First-principles data

Crystal; Space group; Case; Method; Remark; Result
MoPt2; I4/mmm; on the lattice of TaPt2; MACE-MPA-0 (machine-learned potential); -; min. optical phonon freq. at Γ (imag. as negative) 83.83 cm⁻¹
Hf3ZrCN3; Immm; -; SCAN+rVV10; doubtful: it includes the strain energy of another functional's geometry; formation energy -1.8 eV per atom
HfPtGe; P-62m; -; PBEsol; -; formation energy -0.9 eV per atom
Fe2CuAl3; P4/mmm; +1.5% uniaxial strain parallel to [110]; r2SCAN; doubtful: the cells may be in different spin or electronic states, so their differences needn't come from the stated change; "near-Fermi-level density of states (DOS, window half-width ≈ 0.2 eV) 0.568 states/eV per atom; degree of spin polarisation around EF -54.91 %; largest on-site spin moment 2.034 Bohr magnetons; E_strained − E_unstrained 1.241 meV per atom; longitudinal stress in uniaxial tension (+) or compression (−) -6.555 GPa"
Ce2O2Se; P-3m1; on the lattice of Ce2O2S; PBEsol; -; "near-Fermi-level density of states (DOS, window half-width ≈ 0.2 eV) 2.099 states/eV per atom; degree of spin polarisation around EF 74.44 %; largest on-site spin moment 0.815 Bohr magnetons"
Zn2Cd4SeTe5; P3m1; -3% isotropic strain within the (0001) plane; r2SCAN; -; volume 31 A^3/atom
Pb3SnS2Te2; P3m1; at 6 GPa; WC; -; volume 26 A^3/atom
delafossite AgAlO2; R-3m; -; PBEsol+D3(BJ); doubtful: it includes the strain energy of another functional's geometry; formation energy -2.1 eV per atom
Ti4N3; Cmmm; -; HSEsol; -; calculated band gap Eg 0.0 eV
Cu2Br3Cl; Pm; -; HSE06+D3(BJ); doubtful; calculated band gap Eg 1.4 eV
HfTiTaSn; P4mm; -; PBEsol; -; "min. optical phonon freq. at Γ (imag. as negative) 127.1 cm⁻¹; e-ph resistivity at room temperature (I ∥ ab) 32.86 μΩ·cm; c-axis electron-phonon resistivity at room temperature 39.63 μΩ·cm; total EPC strength λ 0.426; conduction-electron mean free path at room temperature 4.278 nm"
MgIn2GeN4; I-42m; -; HSE12; -; effective mass of electrons 0.18 m₀
β-cobalt pyroarsenate; -; pressurized to 10 GPa; HISS; -; min. optical phonon freq. at Γ (imag. as negative) -447.0 cm⁻¹
CdGe4Te5; I4/mmm; -; r2SCAN; -; "mass density 6.426 g cm⁻³; average nearest-neighbour interatomic distance 2.956 Å; a-axis lattice constant 4.235 Å; c lattice constant 30.00 Å; mean distance between the germanium site and the 6 closest atoms 2.993 Å"
ScZn3InO6; R3m; pressurized to 2 GPa; PBEsol; -; calculated lowest direct band-gap energy E_dir 1.354 eV
LaIr2B2N; I4/mmm; +1.6% [001] uniaxial strain, lateral dimensions fixed; SCAN+rVV10; -; calculated band gap Eg 0.0 eV